Calculated properties

Crystal & System & Theory & Remark & Ionization energy [eV] \\
\hline
SSeSn & two-dimensional (2D) nanosheet, strained -2% along both in-plane axes & HSE06@PBE & doubtful & 6.51 \\
Hf2S5SeZr & two-dimensional (2D) nanosheet & hybrid DFT (HSE06) & - & 6.68 \\